Calculated properties

| formula | space group | system | functional | remark | result |
|---|---|---|---|---|---|
| Ge3As2Te6 | R-3m | - | HSE06 | - | calculated minimum direct band gap 0.65 eV |
| SrNi3B | P6/mmm | - | r2SCAN | - | net magnetic moment μ 0.00 μ_B/atom |
| Sn6GeO8 | F-43m | - | HSE06 | - | calculated minimum direct band gap 2.50 eV; calculated band gap in the presence of spin-orbit coupling 2.14 eV |
| Ca3Fe12CrTi16O48 | P1 | - | r²SCAN+U | the magnetic order is undecided | net magnetic moment μ 0.55 μ_B/atom |
| ZrNb2C3 | Immm | - | PBEsol | - | formation enthalpy -0.73 eV atom⁻¹ |
| praseodymium palladium sulfide (PrPd3S4) | Pm-3n | (211) surface | RPBE | - | specific surface energy 0.50 J/m² |
| magnesium vanadium oxide (Mg3V2O8) | Cmce | - | HSE06 | - | formation enthalpy -2.68 eV atom⁻¹ |
| Cu2ZnSnTe3Se | P1 | - | HSE06 | - | calculated minimum direct band gap 0.68 eV; calculated band gap in the presence of spin-orbit coupling 0.43 eV |